Computed values

Crystal & System & Theory & Remark & In 1s binding energy shift in the initial-state approximation, relative to the In mean in the pristine film [eV] & In 1s binding energy shift in the initial-state approximation, relative to the same atom without the defect [eV] \\
\hline
amorphous indium gallium zinc oxide with an atomic ratio of In:Ga:Zn = 2:3:1 & In atom (bonded to 6 O; 3.62 Å from the defect) at interstitial H (charge -1; as H on metal; nearest metals Ga at 1.7 Å, Zn at 1.7 Å, Ga at 2.5 Å, In at 3.5 Å and In at 3.6 Å) & DFT (r2SCAN) & not checked against measurements; a learned potential made the glass; usually not the lowest form at this charge; includes a lasting rearrangement of the glass; without the cell's charged background, about 0.2 eV higher per unit of positive charge; with the core hole its sign may differ & -0.09 & -0.32 \\
amorphous In-Ga-Zn oxide (In:Ga:Zn = 4:1:1) & In atom (bonded to 5 O; to 6 O without the defect; 2.18 Å from the defect) at an O vacancy with one H 2.9 Å away (charge -1; as H on metal; the missing O was bonded to 3 In and 1 Zn; the metals nearest to the vacant site are In at 1.9 Å, In at 2.1 Å, Zn at 2.2 Å, In at 2.2 Å and In at 3.6 Å) & DFT (r2SCAN) & not checked against measurements; a learned potential made the glass; it may ionize in a larger cell; metals trap two of the electrons, and in HSE06 such forms are almost never as stable as charge +1; without the cell's charged background, about 0.2 eV higher per unit of positive charge; with the core hole its sign may differ & 0.40 & 0.25 \\
non-crystalline InGaZnO$_{4}$ & In atom (bonded to 6 O; 3.73 Å from the defect) at an O vacancy with one H 2.7 Å away (charge -1; as H on metal; the missing O was bonded to 1 In and 2 Zn; the metals nearest to the vacant site are Zn at 1.2 Å, Zn at 1.8 Å, In at 2.3 Å, Ga at 2.9 Å and Ga at 2.9 Å) & DFT (r2SCAN) & not checked against measurements; a learned potential made the glass; metals trap two of the electrons, and in HSE06 such forms are almost never as stable as charge +1; without the cell's charged background, about 0.2 eV higher per unit of positive charge; with the core hole its sign may differ & 0.11 & 0.06 \\
amorphous In-Ga-Zn oxide (In:Ga:Zn = 10:1:1) & In atom (bonded to 5 O; 3.12 Å from the defect) at interstitial H (charge -1; as H on metal; nearest metals Ga at 1.6 Å, In at 2.9 Å, In at 3.1 Å, Zn at 3.2 Å and In at 3.3 Å) & DFT (r2SCAN) & not checked against measurements; a learned potential made the glass; the structure isn't a minimum in HSE06; usually not the lowest form at this charge; without the cell's charged background, about 0.2 eV higher per unit of positive charge; with the core hole its sign may differ & 0.08 & 0.07 \\